At the CCSD(T)//ωB97X-D3(BJ) level, the gas-phase dissociative electron attachment e⁻ + GeH3Me → GeH2Me + H⁻ (remark: not checked against measurements) shows a thermochemical onset at 0 K of 2.91 eV. At the HSE06 on r2SCAN geometries level, a Zn atom (bonded to 4 O; 3.19 Å from the defect) at interstitial H (charge -1; as a hydroxyl; nearest metals Zn at 2.2 Å, Zn at 2.3 Å, In at 2.5 Å, In at 2.6 Å and In at 2.7 Å) in amorphous phase of InGaZnO4 (270 K/ps quench) (remark: such values missed their lab check; a learned potential made the glass; metals trap two of the electrons, and in HSE06 such forms are almost never as stable as charge +1; includes a lasting rearrangement of the glass) shows a ⁶⁷Zn C_Q of 36.2 MHz. According to rev-vdW-DF2//r2SCAN+rVV10, the reaction O-H* + Hf(NMe2)4 → O-Hf(NMe2)3* + HNMe2 (Hf(NMe2)4 = tetrakis(dimethylamido)hafnium) on methylated amorphous SiO2 (a model of SiOCH), with 2.8 Si-CH3 and 1.4 OH per nm² (1.45 nm² cell) (remark: not checked against measurements; one patch of a glass that a learned potential made; the slab may have a lower form) has a reaction energy with the products still adsorbed, referenced to the separated reactants of -2.21 eV, a reaction energy between isolated reactants and isolated products of -1.50 eV and a reaction energy for desorption of the gaseous product of 0.71 eV. At the r2SCAN meta-GGA level, interstitial O in amorphous In-Ga-Zn oxide (In:Ga:Zn = 1:1:2) (at a site where it rests at charge 0 as a peroxide ion, with O bonded to Ga at 1.93 Å, In at 2.19 Å, and O bonded to In at 2.07 Å, Zn at 2.20 Å) (remark: a learned potential made the glass; not checked against measurements, and a related check on crystals missed; a single hole may be bound too weakly; one site in one model) shows an effective electron–electron correlation energy U of -0.08 eV.